* hexagonal BN, (Al(B) + C(N)) complex: hybrid DFT (HSE06) binding energy (positive if they attract) (Al_B(0) + C_N(+1) → Al_B–C_N(+1)) 0.57 eV, binding energy (positive if they attract) (Al_B(0) + C_N(0) → Al_B–C_N(0)) -0.21 eV, binding energy (positive if they attract) (Al_B(0) + C_N(-1) → Al_B–C_N(-1)) -0.34 eV
* wurtzite AlN [P63mc], Be on Al's site next to a vacancy of N: PBE0 binding energy (positive if they attract) (Be_Al(0) + v_N(+2) → Be_Al–v_N(+2)) 2.84 eV, binding energy (positive if they attract) (Be_Al(0) + v_N(+1) → Be_Al–v_N(+1)) 2.19 eV, binding energy (positive if they attract) (Be_Al(-1) + v_N(+1) → Be_Al–v_N(0)) 1.46 eV, binding energy (positive if they attract) (Be_Al(-1) + v_N(0) → Be_Al–v_N(-1)) 0.60 eV
* monoclinic HfO2, (Sn(Hf) + Sr(Hf)) complex: DFT (r2SCAN) (remark: some electrons of Sn_Hf–Sr_Hf(-4) may be the host's own) binding energy (positive if they attract) (Sn_Hf(-2) + Sr_Hf(-2) → Sn_Hf–Sr_Hf(-4)) -0.58 eV
* alpha-Al2O3, (Ca(Al) + La(Al)) complex: PBE0 binding energy (positive if they attract) (Ca_Al(+1) + La_Al(+1) → Ca_Al–La_Al(+2)) 0.42 eV, binding energy (positive if they attract) (Ca_Al(0) + La_Al(0) → Ca_Al–La_Al(0)) 0.73 eV, binding energy (positive if they attract) (Ca_Al(-1) + La_Al(0) → Ca_Al–La_Al(-1)) 0.19 eV
* 4H-SiC, (Ge(Si) + S(C)) complex: hybrid DFT (HSE06) binding energy (positive if they attract) (Fermi level at the valence band's top) -0.07 eV, binding energy (positive if they attract) (Fermi level at mid-gap) -0.07 eV, binding energy (positive if they attract) (Fermi level at the conduction band's bottom) -0.07 eV, binding energy (positive if they attract) (between neutral defects) -0.07 eV
* InGaZnO4 [P2/m, no. 10], (Sn(Ga) + H(i)) complex, ordered alloy: hybrid DFT (HSE06) binding energy (positive if they attract) (Sn_Ga(+1) + H_i(+1) → Sn_Ga–H_i(+2)) -0.44 eV, binding energy (positive if they attract) (Sn_Ga(+1) + H_i(+1) + 2 e⁻ → Sn_Ga–H_i(0)) -0.17 eV
* GaN, (C(Ga) + Mg(Ga)) complex: hybrid DFT (HSE06) binding energy (positive if they attract) (C_Ga(+2) + Mg_Ga(-1) → C_Ga–Mg_Ga(+1)) 1.44 eV, binding energy (positive if they attract) (C_Ga(+1) + Mg_Ga(-1) → C_Ga–Mg_Ga(0)) 0.66 eV
* HfZrO4 [Pc, no. 7], (Sc(Hf) + Ta(Hf)) complex, ordered alloy: hybrid DFT (HSE06) (remark: some electrons of Sc_Hf–Ta_Hf(-5) may be the host's own; some electrons of Ta_Hf(-4) may be the host's own) binding energy (positive if they attract) (Sc_Hf(-1) + Ta_Hf(-4) → Sc_Hf–Ta_Hf(-5)) -0.38 eV
* MgO, (F(O) + V(O)) complex: DFT (r2SCAN) binding energy (positive if they attract) (F_O(+1) + v_O(+2) → F_O–v_O(+3)) -0.85 eV, binding energy (positive if they attract) (F_O(+1) + v_O(+1) → F_O–v_O(+2)) -0.44 eV, binding energy (positive if they attract) (F_O(+1) + v_O(0) → F_O–v_O(+1)) 0.04 eV
* zinc-blende SiGe, (B(Ge) + Sn(Ge)) complex, ordered alloy: hybrid DFT (HSE06) (remark: B_Ge–Sn_Ge(-1) can rearrange into a lower defect; Sn_Ge(0) can rearrange into a lower defect) binding energy (positive if they attract) (B_Ge(-1) + Sn_Ge(0) → B_Ge–Sn_Ge(-1)) 0.06 eV
* diamond cubic Si [Fd-3m], Au on Si's site next to interstitial Si: DFT (r2SCAN) (remark: Au_Si–Si_i(+1) has rearranged away from the named sites) binding energy (positive if they attract) (Au_Si(-1) + Si_i(+2) → Au_Si–Si_i(+1)) 3.16 eV
* 2H-MoS2 [P6_3/mmc, no. 194], (P(S) + Ti(Mo)) complex: hybrid DFT (HSE06) (remark: P_S–Ti_Mo(-3) may not be converged) binding energy (positive if they attract) (P_S(-1) + Ti_Mo(-2) → P_S–Ti_Mo(-3)) -1.33 eV